Simulation summary

According to r2SCAN, a (110) slab of MgPb2SeTe2 (I4mm) (12.6 Å thick film) has a theoretical energy gap of 0.9 eV.
At the PBE level, a (001) slab of manganese ditelluride (Pa-3) (10.1 Å thick film) shows a theoretical energy gap of 0.0 eV.
According to PBEsol, the (010) surface of TiMo (Cmmm) (14.0 Å film) has a density of states N(E) averaged over approximately EF ± 0.2 eV of 1.236 states/eV per atom.
According to PET-OMAD-S (machine-learned potential), the V_Hf× defect in ordered Hf0.25Ti0.75N (R-3m) (32 atoms per supercell, pure elements as reference) has a formation energy of 2.7 eV.
At the PBEsol level, SnLi2Pb (Fm-3m) shows an E_f of -0.3 eV/atom.
At the PBE+D3(BJ) level, a (100) slab of marcasite-type copper diselenide (5.0 Å thick film) shows a density of states N(E) averaged over approximately EF ± 0.2 eV of 0.585 states/eV per atom.
At the PBEsol level, a neutral Ge vacancy (site 2 of 2) in GeSi2N4 (Pm) (28-atom cell, from the pure elements) (remark: doubtful: it includes the strain energy of another functional's geometry) shows a formation energy of 9.3 eV.
At the PBE level, PdNiGe2 (Pmn21) (remark: without LO-TO splitting) shows a maximum zone-center phonon frequency (no LO-TO splitting) of 257 1/cm.
According to PBEsol, Mn substituting for Ti in rock-salt TiC (Fm-3m) (1 in 16) has a substitution energy of 2.6 eV.
According to LAK, the V_As× defect in bismuth arsenide (R3m) (32-atom supercell, As-rich conditions) (remark: doubtful: it includes the strain energy of another functional's geometry) has a formation energy of 1.0 eV.
According to PBE, a (11-20) film of BaSrO2 (about 8 Å thick ({110} on the underlying cubic axes), with Ca for the outermost Ba) has a mean nearest-neighbor separation of 2.356 Å, a vertical height h between the lowest and highest atoms of 5.493 Å and a separation between a replacement atom and the closest atom in the rest of the thin film of 2.322 Å.
According to PBE, the Sb_Se defect in a sheet of tungsten diselenide (+1% in-plane biaxial strain, 1 in 24 substituted) has a theoretical largest energy gap near the Fermi level of 1.359 eV and a theoretical energy separation between the highest filled and lowest empty states of 0.000 eV.
At the PBE level, Pb substituting for Ga (site 2 of 3) in In3Ga3Al2As8 (P3m1) (1 in 9) (remark: doubtful) shows a substitution energy of 1.1 eV.
According to SevenNet-0+D3(BJ) (machine-learned potential), the Sb_S defect (site 1 of 3) in SnTiS3Se (P3m1) ((0001)-oriented, in-plane biaxial strain of +1.6%, 1 of 12 sites doped) has a substitution energy of 1.3 eV.
At the rev-vdW-DF2 level, ordered Hf0.75Zr0.25S2 (P2/m) shows an E_f of -1.8 eV/atom.
According to PBEsol0, a (11-20) slab of ordered Si0.5Ge0.5 (P3m1) (4.0 Å layer with hydrogen surface passivation) has a theoretical minimum direct band gap of 3.458 eV.
At the PBE+D3(BJ) level, an ultrathin sheet of ordered W0.5Mo0.5S2 (Cm) (2-layer-thick film) shows a mean nearest-neighbor separation of 2.403 Å, a vertical height h between the lowest and highest atoms of 9.186 Å and an average layer spacing d_avg of 6.045 Å.
At the rSCAN level, a (0001) slab of epsilon-iron (3.8 Å thick film) (remark: doubtful) shows a work function φ of 5.2 eV. Experimentally, Fe (Im-3m) has a work function of 4.7 eV (approximate).
According to PBE, Ti2ZrMoHfN5 (Cm) has a density of states N(E) averaged over approximately EF ± 0.4 eV of 0.400 states/eV per atom.
At the PBEsol level, a (001) slab of iron diantimonide (Pnnm) (6.2 Å thick film) (remark: doubtful) shows a work function φ of 4.3 eV.
At the r2SCAN+D3(BJ) level, an ultrathin sheet of ordered InTe0.5Se0.5 (Cm) (2-layer-thick film) shows an energy of cleavage of 0.2 J/m2.
According to PBE, the V_Ga× defect in CuAu-ordered Al0.5Ga0.5As (simulation box of 32 atoms) has a mean outward relaxation of the nearest neighbours around the defect of -0.135 Å and a displacement d_max of the most displaced host atom of 0.135 Å.
According to r2SCAN, Sn2Ag (Fm-3m) has a lattice parameter a of 6.739 Å.
At the PBE level, a (11-20) slab of SnTi2 (P63/mmc) (9.4 Å thick film) (remark: doubtful: it includes the strain energy of another functional's geometry) shows a surface energy per unit area of 1.3 J/m2.